Computed values

amorphous In-Ga-Zn oxide (In:Ga:Zn = 1:3:6), Ga atom (bonded to 4 O at 1.79 to 1.88 Å), defect-free, quenched sample 2 / LAK on r2SCAN geometries (remark: such values missed their lab check; a learned potential made the glass; the sign means little, as η is near 1) / nuclear quadrupole coupling constant C_Q of ⁷¹Ga: -13.4 MHz
am-InGaZnO₄, Ga atom (bonded to 5 O; 2.62 Å from the defect) at interstitial H (charge +1; as a hydroxyl; nearest metals Zn at 2.2 Å, In at 2.5 Å, In at 2.6 Å, Ga at 2.6 Å and In at 2.7 Å) / r2SCAN (remark: such values missed their lab check; a learned potential made the glass) / nuclear quadrupole coupling constant C_Q of ⁷¹Ga: 18.8 MHz / asymmetry η_Q of the quadrupole coupling tensor: 0.81
non-crystalline In–Ga–Zn oxide with [In]:[Ga]:[Zn] = 1:2:1, Ga atom (bonded to 4 O; 3.45 Å from the defect) at an O vacancy (charge +2; the missing O was bonded to 1 In and 2 Ga; nearest metals Ga at 2.1 Å, In at 2.4 Å, Ga at 2.5 Å, Ga at 3.2 Å and Ga at 3.4 Å) / LAK on r2SCAN geometries (remark: such values missed their lab check; a learned potential made the glass) / nuclear quadrupole coupling constant C_Q of ⁷¹Ga: 6.8 MHz
am-Ga₂O₃, Ga atom (neighbours O at 1.85, 1.89, 1.95 and 2.02 Å; H at 1.64 Å; nearest metal Ga at 3.17 Å; 1.64 Å from the defect) at interstitial H (charge -1; as H on metal; nearest metals Ga at 1.6 Å, Ga at 1.7 Å, Ga at 2.5 Å, Ga at 2.6 Å and Ga at 3.2 Å) / LAK on r2SCAN geometries (remark: such values missed their lab check; a learned potential made the glass; usually not the lowest form at this charge) / nuclear quadrupole coupling constant C_Q of ⁷¹Ga: -21.3 MHz / asymmetry η_Q of the quadrupole coupling tensor: 0.61
amorphous ternary oxide containing indium and gallium in a mole ratio of 1 to 1, Ga atom (bonded to 4 O at 1.81 to 1.86 Å) (the higher in coupling of 2 such), defect-free, melt-quenched sample 2 / r2SCAN (remark: such values missed their lab check; a learned potential made the glass) / nuclear quadrupole coupling constant C_Q of ⁷¹Ga: 11.2 MHz / asymmetry η_Q of the quadrupole coupling tensor: 0.23
non-crystalline In–Ga–Zn oxide with [In]:[Ga]:[Zn] = 2:2:1, Ga atom (bonded to 4 O at 1.81 to 1.87 Å) (the higher in coupling of 2 such), defect-free, melt-quenched sample 8 / r2SCAN with semicore states (remark: such values missed their lab check; a learned potential made the glass) / nuclear quadrupole coupling constant C_Q of ⁷¹Ga: 18.5 MHz
amorphous ternary oxide containing gallium and zinc in a mole ratio of 1 to 5, Ga atom (bonded to 4 O at 1.83 to 1.90 Å) (the higher in coupling of 2 such), defect-free, melt-quenched sample 2 / HSE06 on r2SCAN geometries (remark: such values missed their lab check; a learned potential made the glass) / nuclear quadrupole coupling constant C_Q of ⁷¹Ga: 11.0 MHz
non-crystalline In–Ga–Zn oxide with [In]:[Ga]:[Zn] = 1:4:1, Ga atom (bonded to 4 O; 2.42 Å from the defect) (the lower in coupling of 2 such) at interstitial H (charge -1; as a hydroxyl; nearest metals Ga at 2.4 Å, Ga at 2.4 Å, Ga at 2.4 Å, Ga at 2.5 Å and Ga at 2.8 Å) / LAK on r2SCAN geometries (remark: such values missed their lab check; a learned potential made the glass; it may ionize in a larger cell; metals trap two of the electrons, and in HSE06 such forms are almost never as stable as charge +1) / nuclear quadrupole coupling constant C_Q of ⁷¹Ga: -18.3 MHz
amorphous ternary oxide containing indium and gallium in a mole ratio of 1 to 2, Ga atom (bonded to 4 O; to 5 O without the defect; 2.64 Å from the defect) at interstitial H (charge +1; as a hydroxyl; nearest metals Ga at 2.5 Å, Ga at 2.6 Å, In at 2.7 Å, Ga at 2.7 Å and In at 2.9 Å) / HSE06 on r2SCAN geometries (remark: such values missed their lab check; a learned potential made the glass; includes a lasting rearrangement of the glass; the sign means little, as η is near 1) / nuclear quadrupole coupling constant C_Q of ⁷¹Ga: 14.2 MHz
non-crystalline In–Ga–Zn oxide with [In]:[Ga]:[Zn] = 5:1:3, Ga atom (bonded to 5 O; to 4 O without the defect; 3.36 Å from the defect) at an O vacancy holding one H (charge -1; as H on metal; the missing O was bonded to 2 In, 1 Ga and 1 Zn; nearest metals In at 1.8 Å, In at 1.9 Å, In at 2.7 Å, In at 3.3 Å and Ga at 3.6 Å) / HSE06 on r2SCAN geometries (remark: such values missed their lab check; a learned potential made the glass; it may ionize in a larger cell; metals trap two of the electrons, and in HSE06 such forms are almost never as stable as charge +1) / nuclear quadrupole coupling constant C_Q of ⁷¹Ga: 11.6 MHz
amorphous ternary oxide containing gallium and zinc in a mole ratio of 5 to 1, Ga atom (bonded to 4 O; 3.31 Å from the defect) at interstitial H (charge -1; as H on metal; nearest metals Ga at 1.6 Å, Ga at 2.5 Å, Ga at 2.8 Å, Ga at 3.0 Å and Ga at 3.3 Å) / LAK on r2SCAN geometries (remark: such values missed their lab check; a learned potential made the glass; usually not the lowest form at this charge; the sign means little, as η is near 1) / nuclear quadrupole coupling constant C_Q of ⁷¹Ga: -7.0 MHz
non-crystalline In–Ga–Zn oxide with [In]:[Ga]:[Zn] = 1:1:4, Ga atom (bonded to 4 O; 3.52 Å from the defect) at an O vacancy holding two H (charge +2; as one H on metal and a hydroxyl; the missing O was bonded to 1 In and 3 Zn; nearest metals Zn at 1.9 Å, Zn at 2.0 Å, Zn at 2.4 Å, In at 2.6 Å and Ga at 3.1 Å) / r2SCAN (remark: such values missed their lab check; a learned potential made the glass) / nuclear quadrupole coupling constant C_Q of ⁷¹Ga: 15.6 MHz / asymmetry η_Q of the quadrupole coupling tensor: 0.46
non-crystalline In–Ga–Zn oxide with [In]:[Ga]:[Zn] = 1:3:2, Ga atom (bonded to 4 O at 1.84 to 1.94 Å), defect-free, melt-quenched sample 3 / HSE06 on r2SCAN geometries (remark: such values missed their lab check; a learned potential made the glass) / nuclear quadrupole coupling constant C_Q of ⁷¹Ga: 33.9 MHz
amorphous In-Ga-Zn oxide (In:Ga:Zn = 3:1:2), Ga atom (bonded to 4 O; 3.56 Å from the defect) at an O vacancy (charge 0; the missing O was bonded to 3 In; nearest metals In at 1.8 Å, In at 1.8 Å, In at 2.1 Å, Ga at 3.6 Å and Zn at 3.7 Å) / HSE06 on r2SCAN geometries (remark: such values missed their lab check; a learned potential made the glass) / nuclear quadrupole coupling constant C_Q of ⁷¹Ga: -11.1 MHz
amorphous In-Ga-Zn oxide (In:Ga:Zn = 2:3:1), Ga atom (bonded to 4 O at 1.83 to 1.86 Å) (the lower in coupling of 2 such), defect-free, quenched sample 1 / r2SCAN (remark: such values missed their lab check; a learned potential made the glass) / nuclear quadrupole coupling constant C_Q of ⁷¹Ga: -17.1 MHz / asymmetry η_Q of the quadrupole coupling tensor: 0.81
amorphous In-Ga-Zn oxide (In:Ga:Zn = 2:1:3), Ga atom (bonded to 5 O at 1.87 to 2.19 Å), defect-free, quenched sample 2 / r2SCAN with semicore states (remark: such values missed their lab check; a learned potential made the glass; the sign means little, as η is near 1) / nuclear quadrupole coupling constant C_Q of ⁷¹Ga: -18.4 MHz